## interstitial hydrogen near the interface between SiO2 and Si(110), depth 7.5 Å in Si (interface 2), bonded to 2 Si in charge state +1 and to 1 Si in charge state -1
HSE06 results
remark: one site in one model; a metastable level; this method missed its lab check
optical (vertical) transition level ε_opt(+1→0) above the valence band edge of Si: 1.05 eV
Franck-Condon shift in the final state of the +1 → 0 charge transition: 0.09 eV
optical (vertical) transition level ε_opt(0→+1) above the valence band edge of Si: 0.89 eV
Franck-Condon shift in the final state of the 0 → +1 charge transition: 0.08 eV
ΔQ = (Σ m_i ΔR_i²)^½ between charge states +1 and 0: 1.3 amu^½ Å